monoclinic Cu4AgCo3 [Cm], +2.25% shear strain between [100] and [010] by hybrid DFT (HSE06) -> theoretical energy gap 0.0 eV
orthorhombic MgCs2ClI3 [Immm] by DFT (PBEsol) (remark: doubtful) -> harmonic mean of the directional hole effective masses 3.733 m₀
orthorhombic InAg6Mg5 [Immm] by DFT (PBEsol) -> formation energy -0.2 eV/atom
MoWS3Se, isolated sheet, +1% uniaxial strain in its plane, at right angles to a shortest lattice vector by DFT (PBEsol) -> harmonic mean of the directional hole effective masses 0.499 m₀, E_strained − E_unstrained 1.193 meV atom⁻¹, uniaxial stress as force per unit width (positive for tension) 1.305 N/m
tetragonal CuLaSb2O7Cl [P4/mmm], at 12 GPa by MS0 (remark: doubtful: the run may have ended in a false, metastable or unconverged electronic or spin state) -> net magnetic moment μ 0.0 μ_B/atom
monoclinic Cr2Ti3N4 [C2/m], at 4 GPa by DFT (r2SCAN) -> cell parameter a 9.844 angstrom, unit cell dimension b 2.893 angstrom, c 7.396 angstrom, D_calc 5.836 g/cm^3, avg. NN distance rNN 1.969 angstrom, mean Cr-site bond distance (CN = 4) 1.954 angstrom
Ag2Li2TiS4 [I-42m] by PET-OMat-S (machine-learned potential) -> wavenumber of the lowest-lying optical phonon at the Brillouin zone centre (negative if imaginary) 55.30 cm^-1
monoclinic ZnHg2Cd2Se3S2 [Cm], +2% biaxial strain in the (100) plane by hybrid DFT (HSE06) -> theoretical min. direct gap 0.990 eV, E_strained − E_unstrained 5.097 meV atom⁻¹, average in-plane stress (σxx + σyy)/2 (tensile > 0) 1.622 GPa
hexagonal SnBi2CaO6 [P-6m2] by SevenNet-l3i5 (machine-learned potential) -> formation energy -1.6 eV/atom
tetragonal NiLaO2 [P4/mmm], +0.8% uniaxial strain along [001] by DFT (PBEsol) -> theoretical energy gap 0.0 eV
orthorhombic GaAg3Sr4 [Pmm2] by DFT (PBEsol) -> formation energy -0.3 eV/atom
monoclinic Ru2LiNaS6 [C2] by DFT (r2SCAN) -> median optical transition energy 2.709 eV